* trivalent Ge center back-bonded to two Ge atoms and one O atom near the Ge(001)/SiO2 interface, 0.6 Å into the Ge from interface 1, total charge 0, reaction: Ge• + HCl → Ge-Cl + H: HISS (remark: one path at one site in one model; a route with other bond changes is lower; the released atom ends up bonded, not free; an end point may not be fully relaxed; may include a change elsewhere in the stack; more than one step, with one saddle converged; not checked against measurements) apparent activation energy relative to the separated neutral dangling bond and gas-phase HCl 2.13 eV
* near-interface Si dangling bond backed by three Si, SiO2 on Si(001), model 3, 0.8 Å into the Si from interface 2, total charge 0, reaction: Si• + HCl → Si-Cl + H: HISS (remark: one path at one site in one model; the released atom ends up bonded, not free; may include a change elsewhere in the stack; not checked against measurements) apparent activation energy relative to the separated neutral dangling bond and gas-phase HCl 1.59 eV, EFS − E(DB⁰) − E(HCl, gas) 0.42 eV